{"compound": "amorphous In-Zn-O with In:Zn = 5:1", "system": "O atom (bonded to 4 In; 2.88 Å from the defect) at an O vacancy holding one H (charge +1; as H on metal; the missing O was bonded to 4 In; nearest metals In at 2.0 Å, In at 2.4 Å, In at 2.5 Å, In at 2.7 Å and Zn at 3.1 Å)", "method": "r2SCAN meta-GGA", "remark": "not checked against measurements; a learned potential made the glass; without the cell's charged background, about 0.2 eV higher per unit of positive charge; with the core hole its sign may differ", "initial-state O 1s binding-energy shift (relative to its element's mean in the defect-free film) [eV]": 0.27, "initial-state O 1s binding-energy shift (relative to the same atom without the defect) [eV]": 0.15}
{"compound": "amorphous Ga-Zn-O with Ga:Zn = 5:1", "system": "O atom (bonded to 3 Ga; 2.44 Å from the defect) at interstitial H (charge -1; as H on metal; nearest metals Ga at 1.7 Å, Ga at 1.8 Å, Ga at 2.8 Å, Ga at 3.0 Å and Ga at 3.6 Å)", "method": "r2SCAN meta-GGA", "remark": "not checked against measurements; a learned potential made the glass; usually not the lowest form at this charge; includes a lasting rearrangement of the glass; without the cell's charged background, about 0.2 eV higher per unit of positive charge; with the core hole its sign may differ", "initial-state O 1s binding-energy shift (relative to its element's mean in the defect-free film) [eV]": 0.28, "initial-state O 1s binding-energy shift (relative to the same atom without the defect) [eV]": -0.21}
{"compound": "amorphous In-Ga-Zn oxide (In:Ga:Zn = 5:1:6)", "system": "O atom (bonded to 1 In, 1 Ga and 2 Zn; to 1 In, 1 Ga and 1 Zn without the defect; 2.50 Å from the defect) at an O vacancy (charge +2; the missing O was bonded to 4 Zn; nearest metals Zn at 2.0 Å, Zn at 2.1 Å, Zn at 2.1 Å, Zn at 2.3 Å and Ga at 3.3 Å)", "method": "r2SCAN meta-GGA", "remark": "not checked against measurements; a learned potential made the glass; without the cell's charged background, about 0.2 eV higher per unit of positive charge; with the core hole its sign may differ", "initial-state O 1s binding-energy shift (relative to its element's mean in the defect-free film) [eV]": 0.75, "initial-state O 1s binding-energy shift (relative to the same atom without the defect) [eV]": 0.32}
{"compound": "amorphous Ga-Zn oxide (Ga:Zn = 2:1)", "system": "O atom (bonded to 2 Ga and 1 Zn; 2.99 Å from the defect) at interstitial H (charge -1; as H on metal; nearest metals Ga at 1.5 Å, Zn at 2.4 Å, Ga at 2.5 Å, Ga at 2.9 Å and Ga at 3.3 Å)", "method": "r2SCAN meta-GGA", "remark": "not checked against measurements; a learned potential made the glass; usually not the lowest form at this charge; without the cell's charged background, about 0.2 eV higher per unit of positive charge; with the core hole its sign may differ", "initial-state O 1s binding-energy shift (relative to its element's mean in the defect-free film) [eV]": 0.15, "initial-state O 1s binding-energy shift (relative to the same atom without the defect) [eV]": 0.09}